First-principles data

Compound; Symmetry; System; Functional; Remark; ²⁷Al isotropic hyperfine coupling constant [MHz]; Axial part b of the aluminum-27 hyperfine interaction (A∥ = A_iso + 2b) [MHz]
wurtzite AlN; P63mc; Si on Al's site next to Zr on Al's site, charge 0, spin 1, about C1 symmetry, nucleus: Al with 4 N at 1.84 to 1.91 Å, 3.19 Å from the atom with the most spin; DD-PBE0 on HSE06 geometries; the isotropic part lacks core polarization; 6.12; 0.47
alpha-aluminum oxide; R-3c; C_O-C_O associate, charge +1, spin 1/2, about C1 symmetry, nucleus: Al with 5 O at 1.84 to 2.02 Å and 1 C at 2.10 Å, 3.0 Å from the atom with the most spin; HSE06 hybrid DFT; the isotropic part lacks core polarization; 162; 11.3